Simulation summary

We ran rev-vdW-DF2 on N-precovered Rh(111) (6.0 N per nm²) with adsorbed HCl (A = 1.01 nm²) (remark: the layer has a lower arrangement that the search missed) and found that its shortest Cl-Rh distance (adsorbate Cl, surface Rh) is 2.56 Å and its d_Cl–H of the adsorbed species is 1.32 Å.